PET-MAD-S 1.6 (machine-learned potential) gives the (112̄0) face of rhombohedral ordered Cd₀.₅Hg₀.₅Se₀.₅Te₀.₅ [R3m, rhombohedral] (slab thickness = 6.7 Å) a surface energy σ of 0.26 J m⁻².

DFT-HSE06 gives Ca substituting for Mg in MgZn3Ga2 [Immm] (1 in 6) a density of states N(E) averaged over approximately EF ± 0.4 eV of 0.234 states/eV per atom.

DFT-HSE06 gives the (112̄0) face of rhombohedral Mo₂VC₂ [R3̄m, rhombohedral] (slab thickness = 5.9 Å) a density of states N(E) averaged over approximately EF ± 0.2 eV of 0.477 states/eV per atom.

DFT-HSE06 gives a cadmium-on-tungsten substitution (Cd_W) in D019 Ir₃W (1-in-6 replacement) a ΔE_sub of 1.43 eV.